r2SCAN predicts that stannite copper zinc silicon selenide has a density of 5.27 g/cm³ and a crystal binding energy relative to isolated atoms of 3.49 eV per atom. Experiment gives Cu2ZnSiSe4 (orthorhombic, Pmn21) a density of 5.22 g/cm³ (experimental density). r2SCAN predicts that Re3IrSi4 [R3, #146] has a density of 13.22 g/cm³, an energy relative to competing phases of 68 meV atom⁻¹, a crystal binding energy relative to isolated atoms of 6.43 eV per atom and a N(EF) of 0.43 per eV per atom. r2SCAN+rVV10 predicts that Li3Zn2Si2 [P3m1, #156] has a density of 2.85 g/cm³, an energy relative to competing phases of 138 meV atom⁻¹, a crystal binding energy relative to isolated atoms of 2.68 eV per atom and a N(EF) of 0.28 per eV per atom. r2SCAN+rVV10 predicts that CsRbSn2Br6 [Amm2, #38] has a density of 4.15 g/cm³, an energy relative to competing phases of 24 meV atom⁻¹ and a crystal binding energy relative to isolated atoms of 3.07 eV per atom.